At the HLE16 level, Bi_Mg (next to 2 S and 2 Te) in Zn3Mg3S2Te4 [P1] (1/9 substitution) shows a total magnetization of the cell of 0.993 Bohr magnetons and a highest spin moment of any atom of 0.456 Bohr magnetons.

At the DFT (r2SCAN) level, Cu_Si in modified spinel Zn2SiO4 (1/4 substitution) shows a total magnetization of the cell of 3 Bohr magnetons and a highest spin moment of any atom of 0.936 Bohr magnetons.

At the DFT (PBEsol) level, H substituting for O (3-fold site) in M-type LuTaO4 [C2/c] (12.5% H) shows a total magnetization of the cell of 1 Bohr magnetons and a highest spin moment of any atom of 0.466 Bohr magnetons.

According to SOGGA, Re_Co in intermetallic TaCo2 [Fd-3m] (1/16 substitution) (remark: doubtful) has a total magnetization of the cell of 3.767 Bohr magnetons.